We ran RPA+ on r2SCAN's orbitals on vacancy-mediated Li diffusion on the Zn sublattice in zinc selenide (charge state -3) (remark: The guest and the vacancy have formal charges of one sign, so they may repel, and be kept together only by the definition; this method missed its lab check) and found that its three-dimensional diffusion barrier is 1.17 eV.
We ran r2SCAN meta-GGA on migration of the Sn interstitial in indium phosphide (charge state 0) and found that its three-dimensional migration energy is 0.84 eV.
We ran HSE06 hybrid DFT on migration of the As interstitial in zinc telluride (charge state -1) and found that its three-dimensional migration energy is 0.43 eV.
When Be migration by the vacancy mechanism in La2O3 (hexagonal, on La's site, paired with a vacancy of La, charge -4) is calculated with r2SCAN meta-GGA (remark: The guest and the vacancy have formal charges of one sign, so they may repel, and be kept together only by the definition; this method missed its lab check), the migration energy barrier E_m within the (0 0 1) plane is 0.84 eV.
We ran HSE06 hybrid DFT on migration of the Ni interstitial in zirconium dioxide (monoclinic, charge state +2) (remark: At the highest saddle the closed shell isn't the lowest electronic state; If the spin changes on the way, to 2 unpaired electrons, the barrier in r2SCAN could be as low as 3.06 eV; If the spin changes on the way, to 2 unpaired electrons, the barrier in HSE06 could be as low as 2.79 eV; this method missed its lab check) and found that its migration energy barrier E_m within the (1 0 0) plane is 3.66 eV.
When Li migration by the interstitial mechanism in WS2 (bulk 2H, charge +1) is calculated with RPA+ on HSE06's orbitals (remark: The program warned of gap_may_close; this method missed its lab check), the migration energy barrier E_m within the (0 0 1) plane is 0.57 eV.
We ran HSE06 hybrid DFT on In migration by the interstitial mechanism in LaAlO3 in R-3c (rhombohedral, charge +3) (remark: The lowest form distorts the whole of the smaller supercell, so paths through it had only the larger one's lighter search) and found that its three-dimensional migration energy is 1.29 eV.
When vacancy-mediated B diffusion on the Si sublattice in silicon (charge state -1, unpaired electrons: 2) is calculated with HSE06 hybrid DFT, the three-dimensional migration energy is 2.24 eV and the highest transition-state energy among solute hops is 2.24 eV.
When migration of the Sb interstitial in gallium nitride (charge state +3) is calculated with HSE06 hybrid DFT (remark: In r2SCAN another form that isn't compact lies up to 0.1 eV below the one that the barrier counts from), the 2D migration barrier in the (0 0 1) plane is 1.72 eV.
When As migration by the interstitial mechanism in Y2O3 (bixbyite, charge -1) is calculated with HSE06 hybrid DFT (remark: this method missed its lab check), the three-dimensional diffusion barrier is 1.21 eV.
We ran HSE06 on a learned potential's paths on Cu vacancy (V_Cu) diffusion in Cu4SnP10 in R3m (ion charge: 1, path: the easiest) and found that its migration energy is 1.06 eV.
We ran r2SCAN meta-GGA on C migration by the vacancy mechanism in In2O3 in Ia-3 (bixbyite, on O's site, paired with a vacancy of O, charge 0) (remark: r2SCAN's barrier changed by -0.36 eV from the smaller supercell to the larger, so it may not be converged in the cell's size) and found that its migration energy along at least the [1 1 1] direction is 1.94 eV and its highest transition-state energy among solute hops is 1.89 eV.
When Mg migration by the vacancy mechanism in HfO2 in Pca21 (polar orthorhombic, on Hf's site, paired with a vacancy of Hf, charge -6) is calculated with HSE06 hybrid DFT (remark: The guest and the vacancy have formal charges of one sign, so they may repel, and be kept together only by the definition), the ΔE_m ([0 0 1] direction) is 2.44 eV.
We ran HSE06 on a learned potential's paths on Se migration by the vacancy mechanism in alpha-GeSe in Pnma (charge: -2, path: the easiest) and found that its migration energy is 0.70 eV.
When Si vacancy (V_Si) diffusion in GeSi3 in P-4m2 (path: the easiest) is calculated with HSE06 on a learned potential's paths, the migration energy is 0.35 eV.
When migration of the Be interstitial in gallium arsenide (charge state +2) is calculated with RPA+ on HSE06's orbitals, the three-dimensional diffusion barrier is 0.76 eV.
When migration of the H interstitial in magnesium oxide (charge state -1) is calculated with r2SCAN meta-GGA, the three-dimensional migration energy is 0.92 eV.
We ran HSE06 hybrid DFT on migration of the Pt interstitial in gallium antimonide (charge state 0) and found that its three-dimensional migration energy is 0.53 eV.
We ran HSE06 hybrid DFT on vacancy-mediated Ti diffusion on the B sublattice in boron arsenide in F-43m (zinc-blende, charge state -2) (remark: In r2SCAN, at the lowest form, the triplet lies only +0.22 eV from the closed shell before it relaxes, and it has a path only in the smaller cell) and found that its three-dimensional migration energy is 3.83 eV.
We ran r2SCAN meta-GGA on Ba vacancy (V_Ba) diffusion in barium oxide (rock-salt, charge state -2) (remark: not checked against measurements) and found that its E_mig for a single NN jump of 3.92 Å is 1.22 eV.
We ran HSE06 hybrid DFT on migration of the vanadium interstitial in tin dioxide (rutile, charge state +4, unpaired electrons: 1) (remark: this method missed its lab check) and found that its barrier height for migration in the [0 0 1] direction is 0.63 eV.
When migration of the Cu interstitial in titanium dioxide (rutile, charge state +1) is calculated with r2SCAN meta-GGA (remark: this method missed its lab check), the barrier height for migration in the [0 0 1] direction is 0.07 eV.
When N migration by the vacancy mechanism in Al2O3 in R-3c (corundum, on O's site, paired with a vacancy of O, charge -1) is calculated with HSE06 hybrid DFT (remark: At the highest saddle the closed shell isn't the lowest electronic state), the three-dimensional migration energy is 5.21 eV and the highest transition-state energy among solute hops is 4.64 eV.
When Ba migration by the vacancy mechanism in Ba3Sc2O5S in P4/mmm (charge: 2, path: the easiest) is calculated with r2SCAN on a learned potential's paths, the migration energy is 1.94 eV.
When O vacancy (v_O) diffusion in paramontroseite vanadium dioxide in Pnma (ion charge: -2, path: the easiest) is calculated with HSE06 on a learned potential's paths, the migration energy is 0.45 eV.
We ran RPA+ on r2SCAN's orbitals on migration of the Fe interstitial in zirconium silicate (zircon-type, charge state 0, unpaired electrons: 2) (remark: this method missed its lab check) and found that its barrier height for migration in the [0 0 1] direction is 0.40 eV.
We ran HSE06 hybrid DFT on Ar migration by the interstitial mechanism in Cu2O in Pn-3m (cuprite, charge 0) and found that its three-dimensional migration energy is 0.13 eV.
When migration of the Ar interstitial in zinc oxide (charge state 0) is calculated with RPA+ on HSE06's orbitals (remark: this method missed its lab check), the migration energy barrier E_m within the (0 0 1) plane is 0.73 eV.
We ran r2SCAN meta-GGA on Ge migration by the interstitial mechanism in SiC in P63mc (4H, charge 0) and found that its 2D migration barrier in the (0 0 1) plane is 1.94 eV and its three-dimensional diffusion barrier (upper limit) is 2.09 eV.
When migration of the Mo interstitial in cadmium telluride (charge state +1, unpaired electrons: 5) is calculated with HSE06 hybrid DFT (remark: this method missed its lab check), the three-dimensional diffusion barrier is 0.24 eV.
When Cl vacancy (V_Cl) diffusion in TlHg5Cl11 in C2/m (ion charge: -1, path: the easiest) is calculated with r2SCAN+rVV10 on a learned potential's paths, the migration energy is 0.77 eV.
When Zn vacancy (V_Zn) diffusion in Ca6Zn16N in Im-3m (path: the easiest) is calculated with r2SCAN on a learned potential's paths, the migration energy is 0.32 eV.